Q: What does optB88-vdW//r2SCAN+rVV10 give for the reaction OH* + EtSH → SEt* + H2O (EtSH = ethanethiol) on amorphous Al2O3 with 7.2 OH per nm² (1.11 nm² cell) (remark: r2SCAN+rVV10 missed its lab check on barriers; an unconfirmed saddle; one patch of a glass that a learned potential made; other bonds change too; the slab has a lower form)?
A: The reaction barrier from the adsorbed state is 0.82 eV and the TS energy relative to separated reactants is -0.09 eV.

Q: What does r2SCAN+rVV10 give for the reaction Ru(EtCp)(dmpd) → Ru(EtCp)* + dmpd* (Ru(EtCp)(dmpd) = (2,4-dimethylpentadienyl)(ethylcyclopentadienyl)ruthenium) at a full inhibitor layer of acetylacetone (enol) (bound by Hacac → C5H7O2* + ½ H2; 3.4 per nm²), less one molecule per cell, on bare TiN(100) (1.78 nm² cell) (remark: not checked against measurements; from a constrained structure, not a true saddle; its electronic state is in doubt)?
A: The reaction barrier from the adsorbed state is 4.99 eV.

Q: What does r2SCAN+rVV10 give for the etch step F2(g) → F (on a further Si and a further Si) + F (on its neighbour Si), with the surface's Si-Si parted (the first reaction of F2 near the Ge-Si back bond of (*Si)2(*SiH)GeH; Ge in place of the reacting Si atom) on Si(100)-(2×1), with one H on each dimer atom (1.18 nm² cell) (remark: this method missed its lab check on barriers; another bond may react more easily; no saddle was found)?
A: The energy barrier from the start of the reaction path is 0.00 eV.

Task: estimate the rev-vdW-DF2//r2SCAN+rVV10 result for the reaction BH3(g) → BH2* + H* (dissociative adsorption) at the two atoms of one dimer (bare Ge and bare Ge) on clean Ge(001)-2×1 at an in-plane strain of −1.5% (surface cell area 2.48 nm²) (remark: r2SCAN+rVV10 missed its lab check on barriers).
Answer: energy barrier measured from the adsorbed state 0.19 eV and transition state energy with respect to the isolated reactants -0.98 eV

Task: estimate the rev-vdW-DF2//r2SCAN+rVV10 result for the etch step (*O)3SiF + H2O(g) → (*O)2SiF(OH) + *OH (H2O breaking the Si-O back bond) on amorphous SiO2 surface with 4.1 OH nm⁻² (Si site with initial d(Si–F) = 1.59 Å and d(Si–O) = 1.60, 1.63, 1.63 Å, 1.45 nm² supercell) (remark: r2SCAN+rVV10 missed its lab check on barriers; one patch of a glass that a learned potential made; one site of one small amorphous model; the reference surface relaxed to a lower form; the surface is metastable, as it has a lower form).
Answer: energy barrier from the adsorbed state 1.36 eV, TS energy relative to separated reactants 0.67 eV and activation barrier in the reverse direction 1.79 eV

Task: estimate the r2SCAN+rVV10 result for the reaction Cl* + H* → HCl(g) (recombinative desorption) at the two atoms of one dimer (Ge-Cl and Ge-H) on otherwise clean Si(001)-2×1 (2.36 nm² cell) (remark: this method missed its lab check on barriers).
Answer: Ea 1.66 eV, reverse activation barrier measured from the adsorbed final state 0.04 eV and maximum uphill energy along the full pathway through desorption, from any state to any later one 1.98 eV

Task: estimate the r2SCAN on r2SCAN+rVV10 geometries result for the reaction P=O + NH3 → P(NH2)-OH of one molecule with one P=O bond in Si32P4O74 model of phosphosilicate glass with one phosphorus atom per eight silicon atoms (for one 1.46 Å bond taken as typical, with the attacked P fourfold coordinated by O at 1.46, 1.55, 1.57 and 1.57 Å and the doubly bonded O 1-fold coordinated by P) (remark: barely checked against measurements; the glass is a bond-switching model; other bonds change too; probably about 0.2 eV too low, to judge by coupled cluster on molecules; includes the molecule's move from another atom, where it may react more easily).
Answer: reaction barrier measured from the molecule's most stable state beside the bond 2.05 eV

Q: What does r2SCAN on r2SCAN+rVV10 geometries give for the reaction C=C + H2O → C(OH)-CH of one molecule with one C=C bond in a-C:H network whose H atomic fraction is 36% (represented by C96H54) (for the bond with the lowest-energy transition state found) (remark: barely checked against measurements; the glass is a bond-switching model; probably about 0.2 eV too low, to judge by coupled cluster on molecules)?
A: The reaction barrier measured from the molecule's most stable state beside the bond is 1.82 eV.

Q: What does RPBE//r2SCAN+rVV10 give for the ligand transfer Cl* + HCOOH → HCOO* + HCl, which hands HCOO to a top Mg atom (originally bonded to 5 Cl) on MgCl2(10-14) (surface unit cell of 1.56 nm²) (remark: r2SCAN+rVV10 missed its lab check on barriers; a lower path may exist)?
A: The energy barrier from the adsorbed state is 0.89 eV, the TS energy relative to separated reactants is 0.37 eV, the reverse reaction barrier with the products still adsorbed is 0.08 eV and the effective activation energy Ea,eff (largest uphill climb from any state to a later one, desorption included) is 0.89 eV.

Task: estimate the r2SCAN+rVV10 result for the ligand transfer O* + Hhfac → O-H* + hfac*, which hands hfac to a top Mg atom (originally bonded to 5 O) on clean (100) surface of MgO (surface unit cell of 1.41 nm²) (remark: not checked against measurements; no saddle was found).
Answer: energy barrier from the start of the reaction path 0.00 eV

Q: What does ωB97M-V//r2SCAN+rVV10 give for the reaction C2H5O* → C2H4 + O* + H* at a full inhibitor layer of ethanol (bound by EtOH + OH* → C2H5O* + H2O; 3.4 per nm²) on amorphous WO3 with 4.1 OH per nm² (a model of tungsten's native oxide) (1.46 nm² cell) (remark: r2SCAN+rVV10 missed its lab check on layers' densities and losses; a lower path may exist; may be too low, as electrons probably enter the slab's coarsely sampled conduction band; one patch of a glass that a learned potential made)?
A: The Ea is 2.08 eV.

Task: estimate the r2SCAN+rVV10 result for the reaction O-[C4H12NSi]* + Hf(OtBu)4 → O-Hf(OtBu)3* + [C4H12NSi]OtBu (Hf(OtBu)4 = tetrakis(tert-butoxo)hafnium) at a full inhibitor layer of bis(dimethylamino)dimethylsilane (bound by SiMe2(NMe2)2 + H* → SiC4H12N* + C2H7N; 1.7 per nm²) on a-HfO2 with a surface OH coverage of 6.7 per nm² (1.19 nm² surface unit cell) (remark: not checked against measurements; crowded by its periodic images; from a constrained structure, not a true saddle; one patch of a glass that a learned potential made).
Answer: reaction barrier from the adsorbed state 2.40 eV